Calculated properties

When Zr2NiGeSi in C2/m, no. 12 is calculated with SevenNet-l3i5 (machine-learned potential), the lowest optical phonon at the zone centre (negative if imaginary) is 90.06 cm⁻¹.
When Nb2Fe3Mo in R-3m, no. 166 is calculated with HSE06 hybrid DFT, the lowest optical phonon at the zone centre (negative if imaginary) is 73.15 cm⁻¹.
We ran SevenNet-0 (machine-learned potential) on Cs2NiH4 in I4/mmm, no. 139 and found that its lowest optical phonon at the zone centre (negative if imaginary) is -65.02 cm⁻¹.
We ran PET-OMat-S (machine-learned potential) on Ru5CoNi in R3m, no. 160 and found that its lowest optical phonon at the zone centre (negative if imaginary) is 65.59 cm⁻¹.
When Sc4PAsSb2 in P2/m, no. 10 is calculated with PET-OMAD-S (machine-learned potential), the lowest optical phonon at the zone centre (negative if imaginary) is 84.37 cm⁻¹.
When GdMnRuSn2 in I-4m2, no. 119 is calculated with PET-OMat-S (machine-learned potential), the lowest optical phonon at the zone centre (negative if imaginary) is 31.32 cm⁻¹.
We ran MACE-MPA-0 (machine-learned potential) on InAl3P2Sb2 in Cmm2, no. 35 and found that its lowest optical phonon at the zone centre (negative if imaginary) is 66.24 cm⁻¹.
When Y6As2Sb3Bi in C2/m, no. 12 is calculated with PET-OMAD-S (machine-learned potential), the lowest optical phonon at the zone centre (negative if imaginary) is 50.25 cm⁻¹.
When BaRhCoSnSi in Imm2 is calculated with SevenNet-0 (machine-learned potential), the lowest optical phonon at the zone centre (negative if imaginary) is 67.00 cm⁻¹.
We ran GGA-PBEsol on RbKGeF6 in P312 and found that its lowest optical phonon at the zone centre (negative if imaginary) is -37.45 cm⁻¹, its mean electronic relative permittivity is 1.855, its long-wavelength refractive index (mean over directions) is 1.362 and its birefringence (extraordinary less ordinary index) is -0.022.
When Ba2SrTi3O9 in Amm2, no. 38 is calculated with rigid-ion Morse (force field) (remark: doubtful), the lowest optical phonon at the zone centre (negative if imaginary) is 91.36 cm⁻¹.
When CsAgO2 in Pmmm, no. 47 is calculated with GGA-PBEsol, the lowest optical phonon at the zone centre (negative if imaginary) is 55.65 cm⁻¹.
When Ta8Nb2MnMo in I4/mmm, no. 139 is calculated with SevenNet-0 (machine-learned potential), the lowest optical phonon at the zone centre (negative if imaginary) is 51.27 cm⁻¹.
When CuCNO in P63mc, no. 186 is calculated with GGA-PBEsol, the lowest optical phonon at the zone centre (negative if imaginary) is -86.02 cm⁻¹, the mean electronic relative permittivity is 4.267, the onset of strong absorption (10 per μm) is 3.048 eV, the reflectance at 589 nm is 16.51 %, the refractive index at 589 nm is 2.369 and the extinction coefficient at 589 nm is 0.017.
When Co6Mn5Fe in C2/m is calculated with MEAM (force field), the lowest optical phonon at the zone centre (negative if imaginary) is 99.22 cm⁻¹.
When wurtzite ZnTe in P63mc is calculated with PET-MAD-S 1.6+D3(BJ) (machine-learned potential), the lowest optical phonon at the zone centre (negative if imaginary) is 45.16 cm⁻¹.
When WMoAuAl5 in Pmm2, no. 25 is calculated with PET-MAD-S 1.6 (machine-learned potential), the lowest optical phonon at the zone centre (negative if imaginary) is 74.39 cm⁻¹.
We ran rVV10 on C12H18Cd2Cl4N6Se2 in P-1, no. 2 and found that its lowest optical phonon at the zone centre (negative if imaginary) is 38.94 cm⁻¹.
When Ca3Ga3Sn2VO14 in P321, no. 150 is calculated with PET-OMAD-S+D3(BJ) (machine-learned potential), the lowest optical phonon at the zone centre (negative if imaginary) is -144.2 cm⁻¹.
When WMo2SiN2 in P4mm is calculated with PET-OMat-S (machine-learned potential), the lowest optical phonon at the zone centre (negative if imaginary) is -66.02 cm⁻¹.
We ran vdW-DF-cx on KHg2Cl5 in Immm, no. 71 (remark: doubtful: it relaxed to a cell whose proportions differ from the given one's by over 8%) and found that its lowest optical phonon at the zone centre (negative if imaginary) is 28.52 cm⁻¹.
When C32H30O8S2 in P-1 is calculated with rVV10, the lowest optical phonon at the zone centre (negative if imaginary) is 33.14 cm⁻¹.
We ran MACE-MPA-0 (machine-learned potential) on MnNi5Ga4 in P4/mmm, no. 123 and found that its lowest optical phonon at the zone centre (negative if imaginary) is 67.96 cm⁻¹.
We ran PET-OMat-S (machine-learned potential) on Ca2AuZn2 in Immm, no. 71 and found that its lowest optical phonon at the zone centre (negative if imaginary) is 40.46 cm⁻¹.
When zinc germanium nitride (ZnGeN2) in R3m, no. 160 is calculated with GGA-PBEsol, the lowest optical phonon at the zone centre (negative if imaginary) is 119.7 cm⁻¹.
In experiments on CaZrO3 (orthorhombic perovskite, Pnma), the refractive index is 2.06 (at 589 nm, greatest principal value). We ran GGA-PBEsol on calcium zirconate (CaZrO3) in P4/mbm, no. 127 and found that its lowest optical phonon at the zone centre (negative if imaginary) is -117.2 cm⁻¹, its mean electronic relative permittivity is 4.713, its onset of strong absorption (10 per μm) is 4.186 eV, its reflectance at 589 nm is 15.21 %, its refractive index at 589 nm is 2.279 and its extinction coefficient at 589 nm is 0.000.
When CrRu2ZnCd in Pmmn is calculated with PET-OMat-S (machine-learned potential), the lowest optical phonon at the zone centre (negative if imaginary) is 21.37 cm⁻¹.
We ran rVV10 on C20H10N4S2 in P-1 (at 3 GPa) and found that its lowest optical phonon at the zone centre (negative if imaginary) is 32.73 cm⁻¹.
When MgPtO3 in P6322, no. 182 is calculated with r2SCAN+D3(BJ), the lowest optical phonon at the zone centre (negative if imaginary) is 151.8 cm⁻¹, the mean electronic relative permittivity is 4.984, the long-wavelength refractive index (mean over directions) is 2.232 and the birefringence (extraordinary less ordinary index) is 0.600.
When Ir7Zn in Fm-3m, no. 225 is calculated with GGA-PBEsol, the lowest optical phonon at the zone centre (negative if imaginary) is 94.30 cm⁻¹.
We ran PET-MAD-S 1.6 (machine-learned potential) on In9SnBi2 in P4/mmm, no. 123 and found that its lowest optical phonon at the zone centre (negative if imaginary) is -44.53 cm⁻¹.
When In4Al2P5As in P3m1, no. 156 is calculated with SevenNet-0+D3(BJ) (machine-learned potential), the lowest optical phonon at the zone centre (negative if imaginary) is 33.60 cm⁻¹.